Compound; Space group; Functional; Remark; Energy of mixing from Cr3Si and Cr3Sn in the Pm-3n structure [meV/atom]
Cr₆SnSi; Pm3̄, No. 200; DFT-LDA; doubtful: it includes the strain energy of another functional's geometry; 16.98